Calculated properties

Crystal & Case & Functional & Remark & Binding energy of the Ru 3d5/2 photoemission line (zero at the Fermi level, calibrated using one measured line) [eV] & Ru 3d5/2 relative binding energy (substrate line set to zero) [eV] \\
\hline
clean Ru(0001) surface & surface Ru atom (bonded to 9 Ru, and to Ru of the adsorbate; level with the adsorbate-free surface's top heavy atom; one of 3 alike) beside intact adsorbed (benzene)(1,3-cyclohexadiene)ruthenium, adsorbed at an areal density of 0.99/nm² & RPBE ΔSCF on r²SCAN+rVV10 geometries & its lab check passed, but had no case like this; partly dissociated, with a bond stretched by over 18% & 279.76 & -0.23 \\